First-principles data

formula	symmetry	case	method	remark	result
the gas-phase dissociative electron attachment e⁻ + GeHEt2 → GeEt2 + H⁻	-	-	CCSD(T)//ωB97X-D3(BJ)	not checked against measurements	thermochemical threshold at 0 K 1.61 eV
gas-phase reaction Ti(MeCp)F3 → Ti(MeCp)F2 + F	-	-	PBE0-D3(BJ)	-	d(Ti-F) to the leaving ligand in the reactant 1.774 Å; total Wiberg-Mayer bond order to the dissociating ligand 0.83; k<sub>rel</sub> (relaxed force constant) of the bond undergoing dissociation 396 N/m; total Bader charge of the departing ligand in the reactant complex -0.66 e; electronic dissociation energy to unrelaxed fragments 563 kJ mol⁻¹
aqueous [Fe(C3H4N2)2(H2O)4]³⁺	-	octahedral, sextet, ligand bound by 2 ring N, protonated at ring N ×2; ligand, in any protonation state: imidazole	ωB97M-V/SMD//B3LYP-D4 with no outer waters	-	ε<sub>HOMO</sub> -9.631 eV; orbital energy of the possibly diffuse LUMO -2.324 eV; solvation energy from a continuum solvent model -1620.9 kJ mol⁻¹; electric dipole moment with respect to the center of mass 11.46 D
amorphous In-Ga-Zn oxide (In:Ga:Zn = 1:4:1)	-	O atom (bonded to 2 Ga and 1 Zn; 2.61 Å from the defect) at an O vacancy (charge 0; the missing O was bonded to 1 In and 2 Ga; nearest metals Ga at 1.3 Å, Ga at 1.7 Å, In at 2.5 Å, Ga at 3.1 Å and Ga at 3.4 Å)	LAK on r²SCAN geometries	such values missed their lab check; a learned potential made the glass	¹⁷O quadrupole coupling constant (C_Q) 5.80 MHz
hydrogen-passivated Si(100)-2×1 surface with a single H on every dimer atom	-	C atom (in C3H7O; bonded to H, O and 2 C) of reacted acetone (turned into C3H7O (with H from the slab, on Si)), θ = 0.85 nm⁻²	HSE06 ΔSCF on r²SCAN+rVV10 geometries	not checked against measurements; other products may be lower	core-level C 1s binding-energy shift (relative to C bonded to O and 2 C in gaseous acetone) -2.85 eV
gas-phase reaction InCl2(NEt2) → InHCl2 + EtN=CHMe	-	-	r²SCAN-D4//PBE0-D3(BJ)	not checked against measurements	one-step enthalpy of the transition state relative to the reactants at 298 K 128.7 kJ mol⁻¹
monoclinic InGaZnO<sub>4</sub>	P2/m, No. 10	vacancy-Sn pair (VIn–SnIn), Ga and Zn ordered in rows, charge -1, spin 1/2, on the In site with 6 O at a mean 2.19 Å and the In site with 6 O at a mean 2.19 Å, about C1 symmetry, nucleus: In with 6 O at 2.14 to 2.22 Å, 5.07 Å from the atom with the most spin	PBEsol on HSE06 geometries	the sign means little, as η is near 1	indium-115 quadrupole coupling constant eQV_zz/h 150 MHz
eta-AuSn<sub>4</sub>	Ccce, No. 68	r2SCAN-optimized geometry with lattice parameters c < a < b	LAK	-	ρ₀λ product along a (constant mean free path approximation) 13.6 ×10⁻¹⁶ Ω m²; product of bulk resistivity and electron mean free path for current along b, with constant mean free path 16.2 ×10⁻¹⁶ Ω m²; ρ₀λ product along c (constant mean free path approximation) 16.3 ×10⁻¹⁶ Ω m²; resistivity-mean free path product ρλ in the constant-λ approximation (from the orientationally averaged conductivity) 15.2 ×10⁻¹⁶ Ω m²
polar orthorhombic (Pca21) HfO<sub>2</sub> with Mg on 6.25% of the cation sites and compensating vacancies on 3.12% of the O sites	-	zero stress, single Hf<sub>30</sub>Mg<sub>2</sub>O<sub>62</sub> SQS, single domain, axis 1 ∥ long axis, axis 3 ∥ P (fluorite reference)	PBEsol	not checked against measurements	elastic stiffness coefficient c11 (Voigt notation) 357 GPa; elastic stiffness coefficient c22 (Voigt notation) 374 GPa; elastic stiffness coefficient c33 (Voigt notation) 385 GPa; elastic stiffness coefficient c23 (Voigt notation) 128 GPa; elastic stiffness coefficient c13 (Voigt notation) 112 GPa; elastic stiffness coefficient c12 (Voigt notation) 142 GPa
cubic Mo	Im-3m, No. 229	N atoms dispersed at random in the lattice interstices, 12.0 for every 100 atomic sites of the perfect crystal	PBEsol	-	theoretical density 10.1 g/cm^3; volume change relative to the perfect crystal with the same number of lattice sites (uncertainty at least 0.5 percentage points) 5.8 %
HfO<sub>2</sub> (Pca2₁) doped with Ti at 6.25% of the cation sublattice	-	(111) film with ε<sub>xx</sub> = ε<sub>yy</sub> = 0% in the film plane, one Hf<sub>30</sub>Ti<sub>2</sub>O<sub>64</sub> SQS supercell, homogeneous reversal via space group Pbcm, O atoms traversing the cation planes	HSE06 on r²SCAN+rVV10 geometries	not checked against measurements	energy barrier for polarization reversal 181.6 meV per formula unit
SiHCH<sub>2</sub>CHCH<sub>2</sub>* → CH<sub>2</sub>CHCH<sub>2</sub>* + SiH* on Si-terminated PtSi(011) (b < a < c)	-	-	rev-vdW-DF2	the saddle has no imaginary mode on a rigid slab	C-Si bond length in the transition state (breaking bond) 2.91 Å; net atomic Bader charges summed over the adsorbate in the transition state 0.01 e; zero-point vibrational energy correction to the forward reaction barrier -0.04 eV
a shorted capacitor of polar (Pca21) Hf0.5Zr0.5O2 (001) between Ta-ended TaN(111) electrodes	-	8 cation planes thick, ordered alloy, rock-salt TaN strained to fit the film, abrupt single-domain model, polarization counted from cubic fluorite, polarized from bottom to top, with one O moved from the film's outermost layer into the electrode at the bottom interface, one per 79 Å², neutral cell	PBEsol with a finer k-mesh on r²SCAN+rVV10 geometries	not checked against measurements; an electrode reconstructed; the defect is spread over several sites; an unfinished lab check has two electrodes in the wrong order	O transfer energy from the film into the electrode 0.62 eV
polar orthorhombic (Pca21) HfO2 with Zr on 75% of the cation sites	-	stress-free, one quasi-random Zr24Hf8O64 cell	r²SCAN+rVV10	not checked against measurements	tr(ε<sub>∞</sub>)/3 4.98
gas-phase reaction C6H5NH2 + cyclo[OSiH2OSiH2] → C6H5NHSiH2OSiH2OH	-	second reactant: a molecular model of a siloxane ring of two Si; surface modeled: silica	transition-state theory with Eckart tunneling on PBE0-D3(BJ)//ωB97X-D3(BJ)	not checked against measurements	log10 k<sub>HPL</sub> at 100 °C (k in cm³/molecule/s) -20.6; log10 k<sub>HPL</sub> at 200 °C (k in cm³/molecule/s) -19.4; log10 k<sub>HPL</sub> at 300 °C (k in cm³/molecule/s) -18.7; log10 k<sub>HPL</sub> at 400 °C (k in cm³/molecule/s) -18.1
ZnF<sub>2</sub>(110) facet	-	reaction Zn* + 2 F* + 2 HCOOH(g) → Zn vacancy + Zn(HCOO)2(g) + 2 HF(g) at a top Zn atom (originally bonded to 5 F), surface unit cell of 1.65 nm²	rev-vdW-DF2//r²SCAN+rVV10	r2SCAN+rVV10 missed its lab check on which materials etch	overall reaction energy, normalized per atom removed 2.75 eV
gaseous Mo(Me-amd)⁻	-	septet, anion of: (N,N'-dimethylacetamidinato)molybdenum	r²SCAN-D4//ωB97X-D3(BJ)	the triplet is spin-contaminated, so the true gap may differ much; a ground state's spin is unsure	electronic energy of the triplet relative to the septet 0.67 eV
MoS<sub>2</sub> nanosheet one layer thick, carrying 11.5 H adatoms per square nanometre	-	reaction H(g) → H(surface), surface unit cell of 1.40 nm²	r²SCAN+rVV10	not checked against measurements; a rebuilt layer, which a real surface needn't reach	average ΔE of reaction over the coverage range from zero to the present coverage -1.48 eV
clean Co(0001)	-	WF6 adsorbed, 0.84 nm² surface unit cell	optB88-vdW//r²SCAN+rVV10	not checked against measurements	energy change on adsorption of the intact molecule (negative if bound) -0.32 eV
dissociation of CFBrI⁻ into CBrI⁻ and F in the gas phase	-	-	ωB97M-V//ωB97X-D3(BJ)	not checked against measurements	ΔE<sub>diss</sub>(0 K) 4.67 eV
amorphous indium zinc oxide with an atomic In:Zn ratio of 1:1	-	O atom (bonded to 3 In; 1.60 Å from the defect) at an O vacancy holding two H (charge +2; as one H on metal and a hydroxyl; the missing O was bonded to 2 In and 1 Zn; nearest metals Zn at 1.9 Å, In at 2.0 Å, In at 2.3 Å, In at 3.2 Å and In at 3.4 Å)	HSE06 on r²SCAN geometries	such values missed their lab check; a learned potential made the glass	¹⁷O quadrupole coupling constant (C_Q) 4.47 MHz
amorphous indium gallium oxide with an atomic In:Ga ratio of 1:1	-	nearest metal to an H on metal at interstitial H (charge -1)	r2SCAN	such values missed their lab check, which had only other elements; a learned potential made the glass; some sites include a lasting rearrangement of the glass; most sites probably have a lower form	¹¹⁵In C_Q magnitude (mean of 6 In sites) 265 MHz; magnitude of the ¹¹⁵In NQCC C_Q, lowest of 6 In-occupied sites 174 MHz; magnitude of the ¹¹⁵In NQCC C_Q, highest of 6 In-occupied sites 406 MHz; standard deviation (1σ) of the magnitude of the ¹¹⁵In quadrupolar coupling constant C_Q over 6 In sites 93 MHz
methylated a-SiO<sub>2</sub> (SiOCH model) with 2.8 Si-CH<sub>3</sub> and 1.4 OH per nm²	-	reaction O-H* + CoCp2 → O-Co(C5H5)* + CpH (CoCp2 = bis(cyclopentadienyl)cobalt), 1.45 nm² surface unit cell	optB88-vdW//r²SCAN+rVV10	not checked against measurements; one patch of a glass that a learned potential made; the slab may have a lower form	ΔE, separated reactants → adsorbed products -0.65 eV; ΔE, separated reactants → separated products, annealed surface 0.87 eV
reaction RuO(dmbd)* → RuO* + dmbd* on Ru(0001)	-	dmbd: 2,3-dimethylbutadiene	rev-vdW-DF2	the barrier may be too low, as DFT didn't follow the whole path; DFT didn't follow the whole path; an earlier saddle may be higher	Ru-C bond length in the transition state (breaking bond) 2.82 Å; absolute value of the transition-state imaginary frequency, frozen slab 119 1/cm; net atomic Bader charges summed over the adsorbate in the transition state -0.98 e; zero-point vibrational energy correction to the forward reaction barrier -0.13 eV